Within ωB97M-V//ωB97X-D3(BJ), gaseous c-C3F6 (name: hexafluorocyclopropane) is found to have a vertical ionization energy of 12.07 eV and an adiabatic electron affinity of 0.24 eV. cyclic CH$_{2}$CH$_{2}$CH$_{2}$CH$_{2}$CHCH adsorbed on the Mo(111) surface was studied in detailed balance with unit sticking on r2SCAN+rVV10//rev-vdW-DF2 (remark: the same calculation in rev-vdW-DF2 missed its lab check on binding energies), where its log10 of the desorption rate constant in s⁻¹ (200 °C) equals -2.7, its log10 of the desorption rate constant in s⁻¹ (300 °C) equals 0.9 and its log10 of the desorption rate constant in s⁻¹ (400 °C) equals 3.4. Within PBE0-D3(BJ)//ωB97X-D3(BJ), the gas-phase dissociative ionization e⁻ + AlMe2(vinyl) → AlMe(vinyl)⁺ + CH3 + 2 e⁻ (remark: not checked against measurements) is found to have a thermochemical threshold energy at 0 K of 9.66 eV. Within r2SCAN, interstitial Pd in C (Fd-3m) (remark: the spin is unsure; a lower state may be missing) is found to have a unpaired electrons (charge 0) of 0.0, a unpaired electrons (charge -1) of 1 and a local moment on the Pd atom (charge -1, in its PAW sphere) of 0.23 μB. hexafluoroacetylacetone (enol) adsorbed on amorphous Si3N4 with 4.3 NH2 and 4.3 NH per nm² (molecularly adsorbed at 0.86 per nm²) was studied in r2SCAN+rVV10 (remark: not checked against measurements; one small patch, and a learned potential made the glass; the surface is metastable, as it has a lower form; at best metastable, as a reacted form is lower in r2SCAN+rVV10), where its adsorption energy (negative if bound) equals -0.80 eV. O_i at the asymmetric 64° GB (8 -9 1 12)/(3 2 -5 -18), hcp Ru (site ranked 1 of 159 by stability with a machine-learned interatomic potential (1 = most stable), 0.8 solute atoms/nm²) was studied in PBEsol + Landauer transport (remark: the same calculation in r2SCAN missed its lab check on pure metals' clean boundaries), where its specific resistance added to the clean boundary's equals 0.009 fΩ m², its specific resistance equals 0.701 fΩ m², its mean electron reflection probability (incident from the (8 -9 1 12) grain) equals 53.7 %, its mean electron reflection probability (incident from the (3 2 -5 -18) grain) equals 55.5 % and its Landauer conductance per area equals 0.7793 ×10¹⁵ S/m². A C atom (in C3H5O; bonded to 2 H and 2 C) of reacted EtCOOH (split into C3H5O (on Ir and O) and OH (on Ir)) on Ir(111)-(2×2) with 0.25 ML of O in fcc sites (areal coverage of 0.98 per square nanometer) was studied in PBEsol ΔSCF on r2SCAN+rVV10 geometries (remark: not checked against measurements; other products may be lower), where its core-level C 1s binding-energy shift (relative to C bonded to 2 H and 2 C in gaseous EtCOOH, after adding the adsorbate-free surface's work function) equals -1.06 eV. the elementary step *Pt(CH$_{3}$)$_{2}$ + *H → *Pt(CH$_{3}$) + *CH$_{4}$ on the Si-terminated (011) surface of PtSi (b < a < c setting) was studied in harmonic transition-state theory on r2SCAN+rVV10//rev-vdW-DF2 (remark: the same calculation in rev-vdW-DF2 missed its lab check on barriers; a much lower path may exist), where its log10 of the backward rate constant in s⁻¹ (300 °C, per site at unit coverages) equals 2.3. CrB-type strontium monogermanide (crystal structure from r2SCAN, cell edges c, a, b in order of increasing length) was studied in PBEsol, where its ballistic conductance per area (across the (001) plane) equals 0.286 ×10¹⁵ S/m², its ballistic conductance per area (across the (100) plane) equals 0.201 ×10¹⁵ S/m², its ballistic conductance per area (across the (010) plane) equals 0.127 ×10¹⁵ S/m², its ballistic conductance per area (across the (110) plane) equals 0.199 ×10¹⁵ S/m², its ballistic conductance per area (across the (101) plane) equals 0.262 ×10¹⁵ S/m² and its ballistic conductance per area (across the (011) plane) equals 0.273 ×10¹⁵ S/m². Within HSE06-D3(BJ)//r2SCAN+rVV10, the reaction Si(nPr)Cl3 → SiC3H7Cl2* + Cl* (Si(nPr)Cl3 = trichloro(propyl)silane) on amorphous Al2O3 with 7.2 OH per nm² (1.11 nm² cell) (remark: not checked against measurements; one patch of a glass that a learned potential made; other bonds change too; the slab has a lower form) is found to have a reaction energy (from the separated reactants to the adsorbed products, with the surface annealed) of -1.67 eV. Within r2SCAN ΔSCF, a Zn atom (neighbours O at 1.98, 2.01, 2.03 and 2.05 Å; nearest metal Zn at 3.14 Å; 2.38 Å from the defect) at interstitial H (charge +1; as a hydroxyl; nearest metals Zn at 2.3 Å, Zn at 2.4 Å, Zn at 2.4 Å, In at 2.5 Å and Ga at 3.0 Å) in a-InGaZnO (In:Ga:Zn = 4:2:3) (remark: not checked against measurements; a learned potential made the glass; without the cell's charged background, about 0.2 eV higher per unit of positive charge) is found to have a core-level Zn 2p binding-energy shift (relative to its element's mean in the defect-free film) of 0.71 eV. Within HSE06 on r2SCAN geometries, an O atom (neighbours Ga at 1.85 Å (which has 4 O), Zn at 2.03 Å (3 O), In at 2.07 Å (5 O); 3.57 Å from the defect) at an O vacancy holding one H (charge +1; as H on metal; the missing O was bonded to 3 In and 1 Zn; nearest metals In at 1.8 Å, In at 2.5 Å, In at 2.8 Å, In at 2.9 Å and Zn at 3.0 Å) in InGaZnO$_{4}$ (amorphous, low density, 5.53 g/cm³) (remark: such values missed their lab check; a learned potential made the glass) is found to have a quadrupole coupling C_Q of ¹⁷O of 5.92 MHz and a field-gradient asymmetry η of 0.35. Within DD-r2SCAN, a H–H defect pair (H$_{\mathrm{i}}$–H$_{\mathrm{i}}$) in m-hafnium oxide (μ$_{tot}$(q = +2) = 0 μB, μ$_{tot}$(q = +1) = 1 μB) (remark: one charge is never the lowest (negative U); the pair isn't bound at some charges; from an extrapolated curve; such barriers missed their lab check, and real ones can be far lower) is found to have a classical capture barrier from the configuration-coordinate curves (electron capture at charge +2) of 0.00 eV and a Marcus capture barrier (electron capture at charge +2) of 0.01 eV. interstitial chlorine in amorphous indium gallium zinc oxide (In:Ga:Zn = 5:1:6) (charge -1, as a chloride ion, with Cl bonded to Zn at 2.33 Å, Zn at 2.47 Å, Zn at 2.65 Å) was studied in r2SCAN (remark: a learned potential made the glass), where its highest harmonic wavenumber of the defect's atoms, with the host held equals 288 cm-1 and its Bader charge of that Cl equals -0.69 e. The shifted (110) antiphase boundary in GaSb (gallium antimonide) (F-43m) (with a lateral rigid-body shift off the ideal structure, periodically repeated every 30 Å) was studied in r2SCAN (remark: not checked against measurements; a shift away from the gap comes only from the repetition), where its calculated band gap narrowing equals 0.092 eV, its valence band edge relative to the perfect crystal's equals 0.128 eV and its conduction band edge relative to the perfect crystal's equals 0.037 eV. Within PBEsol on r2SCAN geometries, an extra Be atom in amorphous WN (relaxed from the largest voids, mean over sites) (remark: not checked against measurements; a learned potential made the glass; the glass settled further at some sites) is found to have a solution energy (against bulk Be) of -0.92 eV. Within rev-vdW-DF2, a layer of Ni adatoms on the Ni(111) surface (slab cell with a surface area of 0.85 nm²) (remark: not checked against measurements) is found to have a mean formation energy per adsorbate (1.2 per nm², against Ni(s)) of 1.17 eV and a mean formation energy per adsorbate (18.9 per nm², against Ni(s)) of 0.01 eV. An O vacancy with added 2 F (charge 0; 1.2 Å into the amorphous Al2O3 from the interface at the N face (000-1) of Al0.25Ga0.75N; nearest its centre are F at 1.0 Å, F at 1.2 Å and Al at 1.7 Å) in a stack of Al$_{2}$O$_{3}$ film on the Al$_{0.25}$Ga$_{0.75}$N(0001) substrate was studied in PBEsol on HSE06 geometries (remark: atoms' shifts narrowly missed their lab check; one small model of the interface; the glass has partly ordered), where its initial-state Al 2p binding-energy shift caused by the defect (one atom 1.7 Å from the defect's centre) equals 0.26 eV, its initial-state Al 2p binding-energy shift caused by the defect (one atom 2.2 Å from the defect's centre) equals 0.33 eV, its initial-state O 1s binding-energy shift caused by the defect (one atom 2.4 Å from the defect's centre) equals 0.00 eV, its initial-state Al 2p binding-energy shift caused by the defect (one atom 2.5 Å from the defect's centre) equals 0.28 eV, its initial-state N 1s binding-energy shift caused by the defect (one atom 2.7 Å from the defect's centre) equals 0.06 eV and its initial-state O 1s binding-energy shift caused by the defect (one atom 2.7 Å from the defect's centre) equals 0.15 eV. Within r2SCAN+rVV10, (001)-oriented polar orthorhombic Hf$_{0.5}$Zr$_{0.5}$O$_{2}$ (space group Pca2_1) between short-circuited titanium-terminated TiN(111) electrodes (8 cation planes thick, ordered alloy, rock-salt TiN strained to fit the film, abrupt single-domain model, polarization counted from cubic fluorite, with 1 O removed for each outermost cation at its top interface, polarized away from the top interface, at the interface that the polarization points toward) (remark: not checked against measurements; the film became distorted at an interface; the film reconstructed here) is found to have a distance from the film's outermost cations to the electrode's first plane of 2.64 Å, a buckling of the electrode's first plane of 0.19 Å, a Bader charge of the nearer half of the electrode of 5.87 e/nm², a mean Bader charge of the film's outermost O of -1.41 e and a greatest height of the film's O beyond its outermost cations of 1.54 Å. Within LDA on r2SCAN geometries, glide by [001] on the (110) slip plane of RhAl (rhodium aluminide) (Pm-3m) (3% tensile strain normal to the plane, including the work done against the constant normal stress) (remark: not checked against measurements) is found to have a unstable stacking fault energy (relaxed only along the normal) of 1232 mJ/m². An unsupported (111) film with a thickness of 0.74 nm, made of NiAl (nickel monoaluminide) (Pm-3m) (9 atomic planes, both outermost planes Al, [1-21] transport at 300 K) was studied in PBEsol on rescaled r2SCAN geometries (remark: not checked against measurements), where its ballistic conductance per width (Fermi level shifted by -0.2 eV) equals 9.35 G₀/nm, its ballistic conductance per width (Fermi level shifted by -0.1 eV) equals 8.79 G₀/nm, its ballistic conductance per width (Fermi level shifted by +0.1 eV) equals 8.89 G₀/nm and its ballistic conductance per width (Fermi level shifted by +0.2 eV) equals 9.06 G₀/nm. Within scalar-relativistic CCSD(T), the Sr–Re pair (neutral atoms, isolated) (lowest electronic state found, head-on collision, vs. center-of-mass energy) (remark: not checked against measurements; lacks spin-orbit coupling, which matters here) is found to have a distance of closest approach (at 1 eV) of 2.397 Å, a distance of closest approach (at 3 eV) of 1.988 Å, a distance of closest approach (at 10 eV) of 1.704 Å, a distance of closest approach (at 30 eV) of 1.455 Å and a distance of closest approach (at 100 eV) of 1.182 Å. A Cl atom (in Cl3Hf; bonded to Hf; accepting an H bond from O; one of 3 alike) of the adsorbed product of the step O-H* + HfCl4 → O-HfCl3* + HCl on GaN(0001), with OH on three in four of the top Ga atoms and H2O on the rest (coverage 0.95 per nm²) was studied in HSE06 ΔSCF on r2SCAN+rVV10 geometries (remark: not checked against measurements; the slab has an unscreened polarization field; the surface is metastable, as it has a lower form; the product may have lower forms), where its core-level Cl 2p3/2 binding-energy shift (relative to Cl bonded to Hf in gaseous HfCl4) equals -2.75 eV. Within ωB97M(2)//PBE0-D3(BJ), the gas-phase reaction [InMe]2 → 2 InMe is found to have a dissociation enthalpy at 298 K of 26.4 kJ/mol. Within PBEsol (partly with r2SCAN force constants) + T-matrix and Boltzmann transport, a Se-for-O substitution (Se$_{\mathrm{O}}$) in c-indium oxide (neutral charge state, defect density 1×10²⁰ cm⁻³) (remark: the same calculation in r2SCAN missed its lab check) is found to have a reduction of the lattice thermal conductivity at 300 K of 21 % and an added thermal resistivity at 300 K of 21 m K/kW. the aqueous cleavage of the Si-O bond of Si(OH)3-OAl(OH)2(H2O) (a cluster model of a silicate of Al) by HF2⁻ (3 further explicit waters, etchant at 1 mol/L, associative path) was studied in ωB97M-V/C-PCM//B3LYP-D4 (remark: this method missed its lab check; the metal has fewer neighbors than in many solids, so may react far more easily than its film; the metal may hold too few waters; forms with a further bridge, which can be much lower, were left out), where its Gibbs energy barrier at 25 °C (largest rise from the reactants or any minimum reached first) equals 49.7 kJ/mol and its log10 of the Eyring rate per bond in s⁻¹ (25 °C, 1 mol/L of etchant) equals 4.1. Within r2SCAN+rVV10, the reaction H* + H* → H2(g) (recombinative desorption) at neighbouring atoms of two dimers in one row (Si-H and Si-H) on otherwise clean Si0.75Ge0.25(001)-2×1 (2.41 nm² cell) (remark: this method missed its lab check on barriers; one random arrangement of the alloy) is found to have an activation barrier of 2.01 eV and a reverse barrier (from the adsorbed products) of 0.27 eV. Within HSE06 on r2SCAN geometries, a Zn atom (bonded to 4 O; 3.72 Å from the defect) at interstitial H (charge -1; as a hydroxyl; nearest metals Zn at 2.5 Å, Zn at 2.5 Å, In at 2.5 Å, Zn at 2.6 Å and Zn at 2.8 Å) in amorphous In-Zn oxide (In:Zn = 1:2) (remark: such values missed their lab check; a learned potential made the glass; metals trap two of the electrons, and in HSE06 such forms are almost never as stable as charge +1) is found to have a quadrupole coupling C_Q of ⁶⁷Zn of 13.4 MHz. Within a collision-limit estimate on r2SCAN-D4//PBE0-D3(BJ), the gas-phase reaction Li(OH) → Li + OH (remark: not checked against measurements) is found to have a log10 of an upper bound on the high-pressure rate constant in s⁻¹ (200 °C) of -29.2, a log10 of an upper bound on the high-pressure rate constant in s⁻¹ (300 °C) of -21.3 and a log10 of an upper bound on the high-pressure rate constant in s⁻¹ (400 °C) of -15.8. Within ωB97M-V//ωB97X-D3(BJ), gaseous AgCl (name: silver monochloride) (remark: not checked against measurements) is found to have an adiabatic ionization energy of 9.85 eV, a vertical electron affinity of 1.31 eV, an adiabatic electron affinity of 1.42 eV and an anion vertical detachment energy of 1.52 eV. Within LDA, rutile-structured TiO$_{2}$ ((100) film clamped to the lattice of SnO2, space group Pnn2, the ideal rutile cell's axes) (remark: the same calculation in PBEsol on the r2SCAN+rVV10 structure missed its lab check) is found to have an optical permittivity along a of 6.71, an optical permittivity along b of 7.55 and an optical permittivity along c of 6.91. Within r2SCAN, a Si dangling bond (backed by two Si and one O) near the interface of HfO2/SiO2 on Si(001) (0.6 Å into the Si from interface 1, the upper (001) face of Si against SiO2, total charge 0, reaction: Si• + HCl → Si-Cl + H) (remark: one path at one site in one model; the released atom ends up bonded, not free; not checked against measurements) is found to have a forward barrier of 0.46 eV.